Simulation summary

Compound; Functional; Remark; Result
an interstitial O2 molecule in amorphous In-Ga-Zn oxide (In:Ga:Zn = 5:1:3); DFT (r2SCAN); "a learned potential made the glass; not checked against measurements, and a related check on crystals missed; the sites that gave a value needn't be typical"; site-to-site standard deviation of the 0/-2 thermodynamic transition level (sites beside voids) 0.29 eV
an interstitial O2 molecule in amorphous In-Ga-Zn oxide (In:Ga:Zn = 5:1:6); HISS; "a learned potential made the glass; not checked against measurements, and a related check on crystals missed"; "site-to-site standard deviation of the 0/-2 thermodynamic transition level (sites beside voids) 0.23 eV; site-to-site standard deviation of the 0/-1 thermodynamic transition level (sites beside voids) 0.09 eV; site-to-site standard deviation of the -1/-2 thermodynamic transition level (sites beside voids) 0.42 eV"
interstitial O2 in amorphous In-Zn-O (In:Zn = 1:2); HISS; "a learned potential made the glass; not checked against measurements, and a related check on crystals missed"; "site-to-site standard deviation of the 0/-2 thermodynamic transition level (sites beside voids) 0.13 eV; site-to-site standard deviation of the 0/-1 thermodynamic transition level (sites beside voids) 0.22 eV; site-to-site standard deviation of the -1/-2 thermodynamic transition level (sites beside voids) 0.31 eV"
interstitial molecular O2 in amorphous In2O3; HISS; "a learned potential made the glass; not checked against measurements, and a related check on crystals missed"; "site-to-site standard deviation of the 0/-2 thermodynamic transition level (sites beside voids) 0.31 eV; site-to-site standard deviation of the 0/-1 thermodynamic transition level (sites beside voids) 0.48 eV; site-to-site standard deviation of the -1/-2 thermodynamic transition level (sites beside voids) 0.34 eV"
molecular O2 trapped interstitially in an amorphous In/Ga/Zn oxide, In:Ga:Zn = 10:1:1; DD-PBE0; "a learned potential made the glass; not checked against measurements, and a related check on crystals missed"; "site-to-site standard deviation of the 0/-2 thermodynamic transition level (sites beside voids) 0.18 eV; site-to-site standard deviation of the 0/-1 thermodynamic transition level (sites beside voids) 0.18 eV; site-to-site standard deviation of the -1/-2 thermodynamic transition level (sites beside voids) 0.33 eV"
an interstitial O2 molecule in amorphous In-Ga-Zn oxide (In:Ga:Zn = 1:1:4); hybrid DFT (HSE06); "a learned potential made the glass; not checked against measurements, and a related check on crystals missed"; "site-to-site standard deviation of the 0/-2 thermodynamic transition level (sites beside voids) 0.12 eV; site-to-site standard deviation of the 0/-1 thermodynamic transition level (sites beside voids) 0.15 eV; site-to-site standard deviation of the -1/-2 thermodynamic transition level (sites beside voids) 0.24 eV"